When Li2TlNpO6 [R3] is calculated with DFT-r2SCAN, the theoretical least direct gap with spin-orbit coupling is 0.96 eV. When K3Na2SnAs3 [Cmce] is calculated with r2SCAN+rVV10, the theoretical least direct gap with spin-orbit coupling is 1.04 eV. When TlBaTaSe4 [P21/m] is calculated with r2SCAN+rVV10, the theoretical least direct gap with spin-orbit coupling is 2.27 eV. When Tl3ThF7 [Cmcm] is calculated with DFT-r2SCAN, the theoretical least direct gap with spin-orbit coupling is 3.38 eV. We ran r2SCAN+rVV10 on Cs2Rb3TlCl6 [C2/m] and found that its theoretical least direct gap with spin-orbit coupling is 4.32 eV. When KCa2AcSe4 [P2/m] is calculated with r2SCAN+rVV10, the theoretical least direct gap with spin-orbit coupling is 1.70 eV. We ran DFT-r2SCAN on Lu2PoO2 [I4/mmm] and found that its theoretical least direct gap with spin-orbit coupling is 1.29 eV. When tungsten oxytetrabromide [I4] is calculated with r2SCAN+rVV10, the theoretical least direct gap with spin-orbit coupling is 1.06 eV.